Simulation summary

HSE06 predicts that V_O near the a-La2O3/a-HfO2 interface (interface 2, depth 3.2 Å into a-HfO2, 3 hafnium neighbors) (remark: one site in one model; this method missed its lab check) has an isotropic hyperfine coupling constant A_iso of the 177Hf nucleus with the most spin density, charge state +1 of 154.0 MHz.